First-principles data

the gas-phase reaction MgCp(tBu) → MgCp + tBu
functional: PBE0-D3(BJ)
Mg-C bond length to the leaving ligand in the reactant: 2.115 angstrom
total Wiberg-Mayer bond order to the leaving ligand: 0.54
relaxed stretching force constant of the bond being broken: 143 N/m
Σq_Bader over the atoms of the leaving ligand, reactant state: -0.74 e
unrelaxed electronic dissociation energy: 238 kJ/mol

gas-phase reaction MgCpMe → MgCp + Me
functional: PBE0-D3(BJ)
Mg-C bond length to the leaving ligand in the reactant: 2.077 angstrom
total Wiberg-Mayer bond order to the leaving ligand: 0.61
relaxed stretching force constant of the bond being broken: 163 N/m
Σq_Bader over the atoms of the leaving ligand, reactant state: -0.76 e
unrelaxed electronic dissociation energy: 307 kJ/mol